DFT results

According to PBEsol, a (010)-oriented film of O4 Si1 Sn1 (~10 Å slab cut parallel to {110} of the tetragonal parent structure, with Se occupying the outermost O sites) has a computed energy gap of 0.0 eV.
At the PBE+D3(BJ) level, a two-dimensional structure of CdI2-type MgBr2 (layer number N = 1) shows a computed minimum vertical band gap of 4.849 eV. When bulk MgBr2 (P-3m1) is measured, the band gap is 8.2 eV.
According to r2SCAN, the (100) Au1 Pd1 surface in P4/nmm, #129 (t_film = 8.6 Å) has a workfunction of 5.0 eV.
According to SevenNet-l3i5 (machine-learned potential), the (110) Mg3 O4 Zn1 surface in P4/mmm, #123 (t_film = 8.5 Å) has a surface energy of 0.8 J/m^2.
At the r2SCAN level, a two-dimensional structure of S1 Se1 W1 in R3m, #160 (layer count 2) (remark: doubtful) shows a valence band maximum below the vacuum level of 5.8 eV.
According to PBE, Cd substituting for Al in OsAl2 in I4/mmm (under -1.6% of biaxial strain in the (001) plane, 1 in 32) has a cell length a of 3.133 Å, a lattice constant c of 8.506 Å, a mean dopant-site bond length (CN = 14) of 2.846 Å and a relative change in mean atomic volume of 0.777 %.
At the PBEsol level, Zn substituting for Cu in CuAlTe2 in R-3m (1 in 7) shows a mean density of states in a window of roughly ±0.4 eV centred on E_F of 0.353 states/eV per atom.
According to PBE+D4, Ga1 In1 Se3 in R3m, #160 has a directional harmonic mean hole mass ⟨1/m_h*⟩⁻¹ of 0.688 m₀, a Hill-averaged shear modulus G_H of 18.01 GPa, a polycrystalline Young's modulus (Hill) of 46.63 GPa, a C11 of 88.78 GPa and a C12 of 31.78 GPa.
According to r²SCAN+D3(BJ), a two-dimensional structure of Bi1 Sb1 Se1 Te2 in P2/m, #10 (layer count 2) has a CBM effective mass of 0.10 m₀.
At the PET-OMat-S (machine-learned potential) level, C6 Hf1 Nb3 Ti2 in C2/m, #12 (remark: without LO-TO splitting) shows a highest Γ-point phonon frequency of 710 cm-1.
At the PBE level, the (100) Al2 Co1 Ni1 surface in I4/mmm, #139 (t_film = 8.1 Å) shows a workfunction of 4.8 eV.
According to PBE0, a neutral C-on-Si antisite defect (C(Si)) (site 2 of 3) in 6H-SiC in P6_3mc, #186 (supercell of 48 atoms) has a computed widest DOS gap near the Fermi level E_F of 3.517 eV and a computed highest occupied to lowest unoccupied eigenvalue gap of 3.517 eV. In the lab, undoped SiC (6H, P63mc) shows a band gap of 3.02 eV (298 K).